Simulation summary

formula  space group  method  energy relative to the P41212 structure [meV/atom]
hexagonal CO$_2$  P6$_2$22  DFT-PBEsol  235.0